r2SCAN+U predicts that monoclinic BaMnFeF7 [P21/c] (remark: without scattering by spins) has an a-axis lattice thermal conductivity κ_lat at 300 K (r2SCAN+U, phonon BTE) of 1.05 W/mK, a b-axis lattice thermal conductivity κl at T = 300 K from Boltzmann transport theory at the r²SCAN+U level of 1.02 W/mK, a κL along c at 300 K (r2SCAN+U, phonon BTE) of 1.17 W/mK, a lattice thermal conductivity along the most conductive direction at 300 K (BTE, r2SCAN+U) of 1.23 W/mK and an average lattice thermal conductivity of the isotopically pure crystal at 300 K (BTE, r2SCAN+U) of 1.09 W/mK. r2SCAN meta-GGA gives the (110) surface of ZnAl2Te4 [I-4] (remark: may be polar) a surface energy σ of 0.49 J/m2. r2SCAN+rVV10 predicts that the (01-12) trigonal CsBe2SbF8 surface [P-3] has a surface energy σ of 0.19 J/m2. r2SCANh predicts that monoclinic GeIrS2 [P21/c] has a formation energy of -0.52 eV/atom. r2SCAN meta-GGA gives hexagonal Mg3BiN [P63/mmc] a cell volume per atom of 17.7 Å³/atom. r2SCAN+rVV10 predicts that rhombohedral HfGeSe3 [R3m] has a total magnetic moment per atom of 0.00 μB per atom. HSE06 hybrid DFT predicts that rhombohedral BaSr3Zn4Sn19 [R3m] has a calculated bandgap of 0.15 eV. r2SCAN+rVV10 gives monoclinic AgAuSiSe3 [Cc] a κL along the highest-κ direction at 300 K (r2SCAN, BTE) of 0.58 W/mK. r2SCAN meta-GGA predicts that the (10-10) hexagonal K3Ta3O6(BO3)2 surface [P-62m] has a surface energy σ of 1.12 J/m2. r2SCAN+rVV10 gives orthorhombic ordered W0.5Mo0.5S2 [Pmmn] a total magnetic moment per atom of 0.00 μB per atom. r2SCAN, from the optical spectrum gives orthorhombic Ba4Ga2Bi3P3 [Ama2] (wavelength: 555, thickness: 200) a plasma frequency of the conduction electrons of 3.18 eV. r2SCAN meta-GGA gives TlCuZrS3 [Cmcm] (temperature: 300) a κL along the highest-κ direction at 300 K (r2SCAN, BTE) of 2.57 W/mK, a direction-averaged phonon thermal conductivity of the isotopically pure crystal at 300 K from the Boltzmann transport equation with r2SCAN of 1.69 W/mK, a four-phonon contribution to the total scattering rate of heat-carrying phonons at 300 K (BTE, r2SCAN) of 19.0 %, a phonon mean free path at which the normalized cumulative κL reaches 0.5 (BTE with r2SCAN, T = 300 K) of 5.3 nm, a phononic thermal conductivity κph parallel to the crystallographic a axis at 300 K from the BTE at the r2SCAN level of 2.57 W/mK and a lattice thermal conductivity along the b axis at 300 K (BTE, r2SCAN) of 0.47 W/mK. Boltzmann equation in r2SCAN predicts that Ag2AlBSe4 [I-4] has a directionally averaged lattice thermal conductivity κL at 300 K from the r2SCAN phonon BTE of 0.73 W/mK, a 300 K lattice thermal conductivity (LTC) in the lowest-κ direction from r2SCAN Boltzmann transport calculations of 0.61 W/mK, a ratio of maximum to minimum directional lattice thermal conductivity at 300 K from the Boltzmann transport equation with the r2SCAN functional of 1.31, a mean relative spectral width of the phonon modes at 300 K from Boltzmann transport theory at the r²SCAN level of 4.67 % and a Wigner coherence term as a fraction of the total lattice thermal conductivity at 300 K (r2SCAN, Boltzmann transport) of 22.06 %. r2SCAN+U+rVV10 predicts that Ni6GeO8 [Cmmm] has a largest atomic magnetic moment of 1.68 μB, a μ0M of 0.00 T and an energy of the lowest non-ferromagnetic order relative to the ferromagnetic state of -78.9 meV per magnetic atom. r2SCAN meta-GGA gives hexagonal Ni3InGe2 [P6/mmm] a shear modulus G of 67 GPa and a Young's modulus E of 175 GPa. Boltzmann equation in r2SCAN, with V's mass set to 24.3 predicts that tetragonal Mg2VO3 [I4/mmm] (temperature: 300, mass of: V, mass: 24.3) has a mean phonon Γ/ω at 300 K (r2SCAN BTE, atomic mass of one species altered) of 0.72 %, a share of κ_lat due to interband phonon tunnelling at 300 K (r2SCAN, Boltzmann equation, mass substitution on one element) of 1.35 %, a r2SCAN BTE 4ph share of heat-carrying phonon scattering at T = 300 K with mass substitution on one element of 10.1 % and a phonon mean free path at 50% cumulative lattice thermal conductivity at 300 K (BTE, r2SCAN, one element's mass changed) of 28.3 nm. DFT (PBEsol) predicts that hexagonal BaAg3AlSi [P-6m2] has an ω_log of 7.3 meV, a London magnetic penetration depth of the defect-free crystal of 58 nm, a ξ_clean of 108 nm, a superconducting gap variation over the Fermi surface of 76 % and an electron–phonon coupling constant times mean square phonon energy of 165 meV². r2SCANh predicts that rhombohedral ordered Mg1.5Cd0.5Zn2Si3As6S [R3] has a cell volume per atom of 22.3 Å³/atom. r2SCAN meta-GGA gives monoclinic Hf2Rh5PtB [Cm] an absolute ratio of negative- to positive-Grüneisen mode contributions to thermal expansion at 300 K, calculated with r²SCAN of 0.00 %, a mean linear thermal expansion coefficient at 300 K within the full quasi-harmonic approximation (r2SCAN) of 8.7 ppm/K and a r2SCAN mismatch in average coefficient of linear thermal expansion over 300–1000 K against a target of 8 × 10⁻⁶/K of 0.8 ppm/K. r2SCAN meta-GGA predicts that the (010) triclinic K3As4OBr2Cl4F7 surface [P1] has a surface energy σ of 0.12 J/m2. r2SCAN+U gives triclinic BeNiAs2O7 [P1] (remark: the magnetic order is undecided) a largest atomic magnetic moment of 1.66 μB, a μ0M of 0.22 T and an energy of the lowest non-ferromagnetic order relative to the ferromagnetic state of -0.2 meV per magnetic atom. ensemble Monte Carlo (on r2SCAN's valleys corrected by HSE06) predicts that tetragonal Ga2Se5 [I4/m] (bands: hse06, direction: fastest, kelvin: 300, field: 100, length: 50) (remark: with couplings borrowed from higher states) has a μe along the field (Monte Carlo) of 140 cm2/V·s. HSE06 hybrid DFT gives cubic K2WO3(TeO3) [P213] a calculated direct gap Eg^dir of 4.87 eV, a calculated band gap including spin-orbit coupling of 4.45 eV, a density of 5.02 g/cm3 and a signed distance to the hull of all other phases (positive above) of 49 meV/atom. r2SCAN meta-GGA gives monoclinic Ba3Al2Bi4 [C2/c] (temperature: 300) a κL along the highest-κ direction at 300 K (r2SCAN, BTE) of 0.82 W/mK, a direction-averaged phonon thermal conductivity of the isotopically pure crystal at 300 K from the Boltzmann transport equation with r2SCAN of 0.64 W/mK, a four-phonon contribution to the total scattering rate of heat-carrying phonons at 300 K (BTE, r2SCAN) of 14.1 %, a phonon mean free path at which the normalized cumulative κL reaches 0.5 (BTE with r2SCAN, T = 300 K) of 11.0 nm, a phononic thermal conductivity κph parallel to the crystallographic a axis at 300 K from the BTE at the r2SCAN level of 0.58 W/mK and a lattice thermal conductivity along the b axis at 300 K (BTE, r2SCAN) of 0.82 W/mK.